Computed values

## reaction NiF* → Ni* + F* on Ni-terminated δ-Ni2Si(100) (axes b < a < c)
r2SCAN+rVV10//rev-vdW-DF2 results
remark: the same calculation in rev-vdW-DF2 missed its lab check; the saddle is mainly another motion than the bond's breaking
activation barrier from the adsorbed reactant: 0.30 eV

## W (110), bare, reaction [C5H4N]* + Mo(NtBu)2(NMe2)2 → NMe2* + [C5H4N]Mo(NtBu)2(NMe2)* (Mo(NtBu)2(NMe2)2 = bis(tert-butylimido)bis(dimethylamido)molybdenum) at a full inhibitor layer of pyridine (bound by pyridine → C5H4N* + ½ H2; 4.7 per nm²), less one molecule per cell,, 1.48 nm² cell
rev-vdW-DF2//r2SCAN+rVV10 results
remark: not checked against measurements
transition-state energy (relative to the separated reactants): 2.05 eV
activation barrier (from the adsorbed state): 3.07 eV
reaction energy (from the separated reactants to the adsorbed products): 1.02 eV

## gas-phase dissociative electron attachment e⁻ + CoMe → Co⁻ + CH3
ωB97M-V//ωB97X-D3(BJ) results
remark: not checked against measurements
thermochemical threshold energy at 0 K: 1.61 eV

## hexagonal InN (space group P63mc, hexagonal), germanium on a nitrogen site at an I2-type (0001) stacking fault, charge -1
PBEsol on r2SCAN geometries results
remark: not checked against measurements
segregation energy (on the site nearest the fault plane, negative if bound, from the side of the polar fault on which the guest's energy is lower): -0.069 eV

## AlH(hfac) adsorbed on Ir(111), hfac: hexafluoroacetylacetonate
rev-vdW-DF2 results
remark: this method missed its lab check; a bond is so stretched that an adsorbate may be little more than its pieces; some starts fell apart, so it may be short-lived
formation energy (against Al(s), H2O(g), CH4(g), HF(g) and H2(g)): 5.45 eV

## gaseous H2S2, name: disulfane
ωB97X-D3(BJ) results
S-H bond length: 1.342 Å
S-S distance: 2.045 Å

## Si(100)-(2×1):Cl with one Cl on each dimer atom, etch step (*Ge)2SiCl2 + Cl(g) → (*Ge)SiCl3 + *Ge• (Cl• breaking the Si-Ge back bond, from the Si side; once the site has reacted with 1 Cl2; Ge in place of two of the site's Si neighbours), 1.18 nm² cell
transition-state theory on rev-vdW-DF2//r2SCAN+rVV10 results
remark: r2SCAN+rVV10 missed its lab check on barriers; includes the strain of a crowded layer; semilocal DFT tends to lower or remove radicals' barriers; the path was followed in a higher electronic state; the saddle may be that of another motion
log10 of the rate constant of crossing the barrier in s⁻¹ (from the adsorbed state, 25 °C): 11.0
log10 of the rate constant of crossing the barrier in s⁻¹ (from the adsorbed state, 250 °C): 11.5
log10 of the rate constant of crossing the barrier in s⁻¹ (from the adsorbed state, 600 °C): 11.7

## amorphous InGaZnO4 (a-InGaZnO4), O atom (bonded to 3 In and 1 Zn; 2.71 Å from the defect) at an O vacancy (charge 0; the missing O was bonded to 3 In and 1 Zn; nearest metals In at 1.7 Å, Zn at 1.7 Å, In at 2.3 Å, In at 2.6 Å and Ga at 3.6 Å)
DFT (r2SCAN) results
remark: not checked against measurements; a learned potential made the glass; with the core hole its sign may differ
initial-state O 1s binding-energy shift (relative to its element's mean in the defect-free film): 0.36 eV
initial-state O 1s binding-energy shift (relative to the same atom without the defect): 0.24 eV

## polar orthorhombic (Pca21) HfO2 with Gd on 12.5% of the cation sites, Ti on 6.25% of the cation sites and compensating vacancies on 3.12% of the O sites, stress-free, one quasi-random Hf26Gd4Ti2O62 cell
DFT (LDA) results
remark: not checked against measurements; the polar phase is strongly distorted
lattice constant a: 5.158 Å
lattice constant b: 5.036 Å
lattice constant c: 5.041 Å

## amorphous mixed oxide of indium, gallium and zinc in the atomic proportions 1:1:4, In atom (neighbours O at 2.08, 2.11, 2.12, 2.14 and 2.18 Å; nearest metal Zn at 3.01 Å; 4.72 Å from the defect) at an O vacancy (charge +1; the missing O was bonded to 4 Zn; nearest metals Zn at 1.9 Å, Zn at 1.9 Å, Zn at 2.7 Å, Zn at 2.7 Å and Zn at 3.4 Å)
HSE06 on r2SCAN geometries results
remark: a learned potential made the glass; it may ionize in a larger cell; this form is never the stable one in HSE06
net s spin on the atom (in its PAW sphere): 0.002 electrons
net p spin on the atom (in its PAW sphere): 0.000 electrons
net d spin on the atom (in its PAW sphere): 0.001 electrons

## free pair of neutral potassium and tellurium atoms, lowest electronic state found, spin-unrestricted
scalar-relativistic r2SCAN results
net number of unpaired spins (0.7 Å apart): 3
net number of unpaired spins (0.8 Å apart): 3
net number of unpaired spins (0.9 Å apart): 1
net number of unpaired spins (1 Å apart): 1
net number of unpaired spins (1.1 Å apart): 1
net number of unpaired spins (1.2 Å apart): 1

## gas-phase dissociation BH2(OH2)⁻ (in loosely held pieces) → BH(OH2)⁻ (as loosely held pieces) + H
ωB97M-V//ωB97X-D3(BJ) results
remark: not checked against measurements
dissociation energy at 0 K: 3.66 eV

## an O vacancy with added N near the interface of amorphous Al2O3 on bixbyite In2O3(001), 4.7 Å into the bixbyite In2O3 from interface 1
hybrid DFT (HSE06) results
remark: one site in one model
net spin moment (charge state -1): 0.00 μB
length of the N atom's shortest bond, to In (charge state -1): 2.096 Å
intrinsic atomic orbital (IAO) charge of the N atom (charge state -1): -0.96 e

## gas-phase dissociation GeCl3(O2CH)⁻ → GeCl2(O2CH)⁻ (rearranged) + Cl
ωB97M-V//ωB97X-D3(BJ) results
remark: not checked against measurements
dissociation energy at 0 K: 1.75 eV

## the reaction WOF4* + SiCl3* → WOF3* + SiCl3F* on Si-terminated tetragonal WSi2(112)
RPBE//rev-vdW-DF2 results
remark: further bonds break past the saddle
activation barrier from the separately adsorbed reactants: 1.33 eV

## a-HfO2 slab with 6.7 surface OH per nm², inhibitor layer of butyltrihydroxysilane (bound by Si(nBu)(OH)3 + OH* → SiC4H11O3* + H2O), 1.19 nm² cell
optB88-vdW//r2SCAN+rVV10 results
remark: r2SCAN+rVV10 missed its lab check on layers' densities and losses; one patch of a glass that a learned potential made; sensitive to the site; some protons have moved
saturation coverage (until sites run out or further molecules gain over 1.3 eV less than the first): 4.2 molecules per nm²

## amorphous mixed oxide of indium, gallium and zinc in the atomic proportions 5:1:6, O atom (bonded to 3 In and 1 Zn; 3.02 Å from the defect) at an O vacancy holding two H (charge +2; as one H on metal and a hydroxyl; the missing O was bonded to 2 In and 1 Ga; nearest metals Ga at 1.7 Å, In at 2.1 Å, Zn at 3.2 Å, In at 3.3 Å and Zn at 3.4 Å)
HSE06 on r2SCAN geometries results
remark: such values missed their lab check; a learned potential made the glass; the sign means little, as η is near 1
quadrupole coupling C_Q of ¹⁷O: -2.79 MHz

## a shorted capacitor of polar (Pca21) Hf0.5Zr0.5O2 (001) between Ni(001) electrodes, 8 cation planes thick, ordered alloy, fcc Ni strained to fit the film, abrupt single-domain model, polarization counted from cubic fluorite
r2SCAN+rVV10 results
remark: not checked against measurements
out-of-plane electric field in the film (negative if it opposes the polarization): 0.9 MV/cm

## amorphous mixed oxide of indium, gallium and zinc in the atomic proportions 1:3:6, O atom (bonded to 2 Ga and 2 Zn; 2.86 Å from the defect) at an O vacancy holding one H (charge +1; as H on metal; the missing O was bonded to 1 In, 1 Ga and 1 Zn; nearest metals Ga at 2.0 Å, Zn at 2.3 Å, In at 2.7 Å, Zn at 3.3 Å and Zn at 3.5 Å)
DFT (r2SCAN) results
remark: not checked against measurements; a learned potential made the glass; includes a lasting rearrangement of the glass; without the cell's charged background, about 0.2 eV higher per unit of positive charge; with the core hole its sign may differ
initial-state O 1s binding-energy shift (relative to its element's mean in the defect-free film): 0.52 eV
initial-state O 1s binding-energy shift (relative to the same atom without the defect): 0.06 eV

## w-AlN:Ga with Ga at 16.7% of cation sites, stress-free, one quasi-random Al40Ga8N48 cell, single domain
hybrid DFT (HSE06) results
remark: not checked against measurements
elastic constant C11: 400 GPa
elastic constant C12: 140 GPa
elastic constant C13: 106 GPa
elastic constant C33: 391 GPa
elastic constant C44: 117 GPa

## Si0.5Ge0.5(100), with OH on each dimer's Si and H on its Ge, on alternate sides of the row, reaction O-H* + MoO2Cl2 → O-MoO2Cl* + HCl (first ligand exchange), 1.22 nm² cell
HSE06-D3(BJ)//r2SCAN+rVV10 with a ωB97M-V cluster correction results
remark: not checked against measurements; one random arrangement of the alloy
adsorption energy before reaction (negative if bound): -1.04 eV
reaction energy (from the separated reactants to the separated products): -0.64 eV
reaction energy (from the separated reactants to the adsorbed products, before desorption): -1.06 eV
desorption energy of the gaseous product: 0.42 eV

## 4H polytype of SiC (P6₃mc) with nitrogen substituted for 6.25% of its silicon atoms (3.0×10²¹ dopants per cm³), periodic array of neutral dopants, site beside 4 C (quasi-cubic), at the undoped r2SCAN lattice, site symmetry m, no spin-orbit coupling
TASK on r2SCAN geometries results
remark: not checked against measurements; another form is close in energy, and other methods may prefer it; the valence band edge is ill-defined
calculated mean energy of the minority-spin N p level in the gap (above the valence band edge): 1.85 eV
calculated bottom of the minority-spin N p level in the gap (above the valence band edge): 1.46 eV
calculated top of the minority-spin N p level in the gap (above the valence band edge): 2.26 eV
filling of the minority-spin N p level in the gap: 0.0 %
share on N of the minority-spin N p level in the gap: 41 %

## wurtzite ZnO with La on 8.33% of the cation sites and compensating vacancies on 4.17% of the cation sites, stress-free, one quasi-random Zn42La4O48 cell
DFT-PBEsol results
remark: not checked against measurements
longitudinal sound speed along c at open circuit: 5.98 km/s

## gas-phase dissociative electron attachment e⁻ + B(tBu)Cl2 → BCl2⁻ + tBu
r2SCAN-D4//ωB97X-D3(BJ) results
remark: not checked against measurements
thermochemical threshold energy at 0 K: 2.58 eV